Simulation summary

1. tantalum niobium tungsten selenide TaNb2WSe8 (Pmm2), neutral Nb monovacancy (site 1 of 2), 48-atom cell, from the pure elements: PET-OMAD-S (machine-learned potential) (remark: doubtful: it includes the strain energy of another functional's geometry) formation enthalpy 4.86 eV
2. Mg3IrCu2 intermetallic (P-3m1), neutral Ir monovacancy, 48-atom cell, from the pure elements: PBEsol formation enthalpy 0.68 eV
3. VCrMnGe (F-43m), neutral V-on-Ge antisite, 32-atom cell, from the pure elements: r2SCAN (remark: doubtful) formation enthalpy -0.47 eV
4. cobalt platinum nickel silicide CoPtNiSi3 (R3m), neutral antisite Pt on the Ni sublattice, 24-atom cell, from the pure elements: r2SCAN formation enthalpy 0.01 eV
5. barium palladium tin phosphide BaPd4SnP2 (P4/mmm), neutral antisite P on the Sn sublattice, 32-atom cell, from the pure elements: SevenNet-0 (machine-learned potential) formation enthalpy 0.13 eV
6. Ti8C4N3O (R-3m), neutral native O interstitial, 32-atom cell, from the pure elements: r2SCAN formation enthalpy 1.91 eV
7. Mg14NiSn intermetallic (P-6m2), neutral antisite Ni on the Mg sublattice (next to 10 Mg, 1 Ni and 1 Sn), 32-atom cell, from the pure elements: r2SCAN formation enthalpy 0.46 eV
8. MoIrCo3Ni3 intermetallic (P-4m2), neutral antisite Ir on the Ni sublattice (next to 4 Co, 4 Ir and 4 Ni), 32-atom cell, from the pure elements: MACE-MPA-0 (machine-learned potential) formation enthalpy 0.12 eV